Crystal & Case & Method & Remark & log10 k$_{r}$ (s⁻¹, ZPE-corrected, T = 125 °C) & log10 k$_{r}$ (s⁻¹, ZPE-corrected, T = 400 °C) \\
\hline
N3≡Ga• dangling bond near the Al$_{2}$O$_{3}$/Al$_{0.25}$Ga$_{0.75}$N(0001) interface & 0.9 Å into the Al0.25Ga0.75N from interface 1, the Ga face, (0001), of Al0.25Ga0.75N against Al2O3, total charge 0, reaction: Ga• + NH3 → Ga-NH2 + H & HISS + transition-state theory with a kT/h prefactor & one path at one site in one model; the released atom ends up bonded, not free; not checked against measurements & 7.9 & 10.2 \\
trivalent silicon defect bonded to three Si atoms near the interface of HfO$_{2}$/SiO$_{2}$ on Si(001) & 0.4 Å into the Si from interface 1, the upper (001) face of Si against SiO2, total charge +1, reaction: Si-H + H on an anion → bare Si + H2 & r²SCAN + transition-state theory with a kT/h prefactor & one path at one site in one model; the products have a lower arrangement; the same calculation in HSE06 missed its lab check & 2.3 & 6.9 \\
a Ge dangling bond (backed by two Si and one Ge) near the interface of SiO2 on relaxed Si0.75Ge0.25(001) & 0.9 Å into the Si0.75Ge0.25 from interface 1, total charge +1, reaction: Ge-H + H on an anion → bare Ge + H2 & r²SCAN + transition-state theory with a kT/h prefactor & one path at one site in one model; the same calculation in HSE06 missed its lab check & 7.0 & 9.7 \\
O vacancy near the interface of amorphous SiO$_{2}$ on single-layer MoS$_{2}$ & 2.5 Å into the amorphous SiO2 from interface 1, total charge 0, reaction: Si-Si + H2O → Si-OH + H-Si & RPBE + transition-state theory with a kT/h prefactor & one path at one site in one model; not checked against measurements & -25.1 & -9.3 \\
Si DB with Si_2O backbonding near the Al$_{2}$O$_{3}$/Si(001) interface & 0.6 Å into the Si from interface 1, the upper (001) face of Si against Al2O3, total charge 0, reaction: Si• + H2O → Si-OH + H & r²SCAN + transition-state theory with a kT/h prefactor & one path at one site in one model; the released atom ends up bonded, not free; an end point may not be fully relaxed; more than one step, with one saddle converged; not checked against measurements & 4.4 & 8.1 \\
an O vacancy near the interface of amorphous HfO2 on amorphous InGaZn4O7 & 2.9 Å into the amorphous InGaZn4O7 from interface 2, total charge 0, reaction: the O vacancy + H2 → 2 H on its cations & RPBE + transition-state theory with a kT/h prefactor & one path at one site in one model; not checked against measurements & -1.2 & 4.8 \\
near-interface Ga dangling bond with three N back-bonds at SiO$_{2}$ on both polar faces of GaN & 0.7 Å into the GaN from interface 1, the Ga face, (0001), of GaN against SiO2, total charge 0, reaction: Ga• + H2 → Ga-H + H & LC-ωPBE + transition-state theory with a kT/h prefactor & one path at one site in one model; the released atom ends up bonded, not free; more than one step, with one saddle converged; not checked against measurements & 6.0 & 9.1 \\
regular Si-N bond near the interface of nitrided SiO2 on Si(001) & 1.5 Å into the amorphous SiO2 from interface 1, total charge 0, reaction: Si-N + H2 → Si-H + H-N & r²SCAN+rVV10 + transition-state theory with a kT/h prefactor & one path at one site in one model; may include a change elsewhere in the stack; not checked against measurements & -7.3 & 1.2 \\
near-interface regular oxygen atom, a-HfO$_{2}$ on a-InGaZnO$_{4}$ & 6.4 Å into the amorphous InGaZnO4 from interface 1, total charge +1, reaction: O-H → H on another O, sought towards the channel's middle & HISS + transition-state theory with a kT/h prefactor & one path at one site in one model; not checked against measurements & 8.9 & 10.8 \\
a regular Si-O bond near the interface of amorphous HfO2 on amorphous SiO2 & 1.3 Å into the amorphous SiO2 from interface 1, total charge 0, reaction: Si-O + H2 → Si-H + H-O & RPBE + transition-state theory with a kT/h prefactor & one path at one site in one model; the products have a lower arrangement; not checked against measurements & 2.0 & 6.7 \\
O_3≡Si• defect near the interface of SiO$_{2}$ on the polar faces of 4H-SiC & 4.6 Å into the amorphous SiO2 from interface 1, the Si face, (0001), of 4H-SiC against SiO2, total charge 0, reaction: Si-H + HCl → Si-Cl + H2 & HSE06 + transition-state theory with a kT/h prefactor & one path at one site in one model; an end point may not be fully relaxed; the products have a lower arrangement; not checked against measurements & -16.3 & -4.1 \\
O-vacancy defect near the interface of an amorphous SiO$_{2}$ film on amorphous InGaZnO$_{4}$ (model #2) & 2.1 Å into the amorphous InGaZnO4 from interface 2, total charge +1, reaction: H in the O vacancy → the vacancy + H on a nearby anion & r²SCAN + transition-state theory with a kT/h prefactor & one path at one site in one model; an end point may not be fully relaxed; may include a change elsewhere in the stack; the end differs between HSE06 and r2SCAN; not checked against measurements & 7.4 & 9.9 \\
an As dangling bond (backed by one As, one Ga and one In) near the interface of Al2O3 on As-terminated In0.5Ga0.5As(001) & 1.3 Å into the In0.5Ga0.5As from interface 1, the upper As-terminated (001) face of In0.5Ga0.5As against Al2O3, total charge 0, reaction: As-H + H2O → As-OH + H2 & RPBE + transition-state theory with a kT/h prefactor & one path at one site in one model; an end point may not be fully relaxed; more than one step, with one saddle converged; the path dips below its end; not checked against measurements & -2.8 & 3.8 \\
oxygen vacancy (V_O) in the vicinity of the β-Ga$_{2}$O$_{3}$($\bar{2}$01)/amorphous Al$_{2}$O$_{3}$ interface & 1.1 Å into the β-Ga2O3 from interface 1, total charge +1, reaction: H in the O vacancy → the vacancy + H on a nearby anion & HISS + transition-state theory with a kT/h prefactor & one path at one site in one model; the products have a lower arrangement; not checked against measurements & 9.4 & 11.1 \\
an O vacancy near the interface of amorphous Al2O3 on amorphous SiO2 & 5.2 Å into the amorphous Al2O3 from interface 1, total charge +1, reaction: H in the O vacancy → the vacancy + H on a nearby anion & HISS + transition-state theory with a kT/h prefactor & one path at one site in one model; the products have a lower arrangement; not checked against measurements & 8.5 & 10.5 \\
V_O near the a-Al$_{2}$O$_{3}$/a-InGa$_{3}$Zn$_{2}$O$_{8}$ interface & 0.7 Å into the amorphous Al2O3 from interface 1, total charge 0, reaction: the O vacancy + H2 → 2 H on its cations & HISS + transition-state theory with a kT/h prefactor & one path at one site in one model; not checked against measurements & -16.5 & -4.2 \\